Simulation summary

A Cl atom (bonded to Hf of the surface) of reacted GeCl4 (split into Cl3Ge (on O) and Cl (on Hf)) on am-HfO2 with a surface OH concentration of 6.7 per nm² (at a coverage of 0.84/nm²) was studied in HSE06 ΔSCF on r2SCAN+rVV10 geometries (remark: its lab check passed, but had no case like this; one small patch, and a learned potential made the glass; other products may be lower), where its BE(Cl 2p3/2) relative to E_vac of the surface prior to adsorption (single-line experimental calibration) equals 202.80 eV.
The etch reaction ZnF2(s) + Hdmae(g) → ZnF(dmae)(g) + HF(g) (dmae = 2-dimethylaminoethoxide) of bulk solid phase of ZnF2 in P42/mnm was studied in r2SCAN+rVV10, where its energy of the overall reaction per atom removed equals 2.50 eV.
The O–Si complex (O_P–Si_Ga) in zinc-blende gallium phosphide (charge +1, spin 1/2, about Cs symmetry, nucleus: O with 1 Si at 1.64 Å and 1 Ga at 2.00 Å, part of the defect, 2.96 Å from the atom with the most spin) was studied in r2SCAN on HSE06 geometries (remark: this charge is never the stable one), where its ¹⁷O quadrupole coupling constant equals -5.21 MHz and its ∫(ρ↑ − ρ↓) dV over the atom's Voronoi cell equals 0.085 electrons.
Within rev-vdW-DF2, SiH3 adsorbed on Si-terminated NbSi2(10-12) precovered with 16.9 Nb per nm² (slab cell with a surface area of 1.53 nm²) (remark: the surface itself rearranges; the layer rearranges into a lower form than its reference; an adsorbed state may be short-lived; the layer is metastable) is found to have a net adsorbate charge (Bader partitioning of the electron density) of -1.02 e, a work-function difference between the surface with and without the adsorbate of 0.11 eV and a top harmonic vibrational frequency of the adsorbed species of 2071 cm-1.